Computed values

Crystal, Symmetry, Method, Remark, Magnetic moment [μB/atom]
tetragonal LuFe2Si2, I4/mmm, PBEsol, the magnetic order is undecided, 0.00
trigonal Hf2H, P3m1, rev-vdW-DF2, -, 0.00
monoclinic NiMnIn2O6, P21/c, r²SCAN+U, -, 0.50
tetragonal MoBe12, I4/mmm, r2SCAN, -, 0.00
Rb2NaAu3Sb2, R-3m, r²SCAN+rVV10, -, 0.00
tetragonal Zr5Co3Ni, I4mm, r2SCAN, the magnetic order is undecided, 0.30
trigonal ordered MoTe1.5Se0.5, P3m1, r²SCAN+rVV10, -, 0.00
CsI2F3, Cmcm, r²SCAN+rVV10, -, 0.00